DFT results

When a free-standing 2D crystal of monoclinic NbMo4SSe9 [Cm, #8] (2-layer stack) is calculated with HSE06+D3(BJ), the computed bandgap is 0.00 eV.